Simulation summary

Task: estimate the ωB97M-V//ωB97X-D3(BJ) result for the exchange reaction RuCl2(CO)3(g) + AlH3(g) → RuHCl(CO)3(g) + AlH2Cl(g).
Answer: Eckart tunnelling factor κ at 100 °C for the highest TS 1, Eckart tunnelling factor κ at 200 °C for the highest TS 1, Eckart tunnelling factor κ at 300 °C for the highest TS 1 and Eckart tunnelling factor κ at 400 °C for the highest TS 1